Simulation summary

CH4/α-cristobalite SiO2(101), surface groups: 2.4 OSiMe3 nm⁻² + 2.4 OH nm⁻², non-dissociative adsorption, θ = 0.61 nm⁻² | ωB97M-V//r²SCAN+rVV10 (remark: not checked against measurements; one of several forms of this termination) | adsorption energy, negative when adsorption is favourable: -0.24 eV
reaction Ti(CH3)Cl3* + Si* → Ti(CH3)Cl2* + SiCl* on Si-terminated C49-TiSi2(021) (axes a < c < b) | harmonic transition-state theory on RPBE//rev-vdW-DF2 (remark: the surface itself rearranges) | log10 of the reverse rate constant in s⁻¹ at 300 °C, per site at unit coverages: 5.2